Simulation summary

The reaction O-H* + SiH(NMe2)3 → O-SiH(NMe2)2* + HNMe2 (SiH(NMe2)3 = tris(dimethylamino)silane) at a full inhibitor layer of (dimethylamino)trimethylsilane (bound by SiMe3(NMe2) + H* → SiC3H9* + C2H7N; 2.8 per nm²) on amorphous SiO2 with 4.1 OH/nm² (slab cell with a surface area of 1.45 nm²) was studied in HSE06-D3(BJ)//r2SCAN+rVV10 (remark: not checked against measurements; one patch of a glass that a learned potential made; the by-product is still bonded; the slab has a lower form), where its reaction energy from separated reactants to an intermediate with the byproduct still bound equals 1.44 eV. the reaction CH3OH* + O* → CH3O* + OH* on Ru(10-15) was studied in RPBE//rev-vdW-DF2 (remark: not checked against measurements), where its surface reaction energy ΔE, each adsorbate in its own cell equals -0.42 eV. Within r2SCAN+rVV10//rev-vdW-DF2, the reaction PF3* → PF2* + F* on Mo(110) (remark: not checked against measurements) is found to have a surface reaction energy ΔE, each adsorbate in its own cell of -1.12 eV.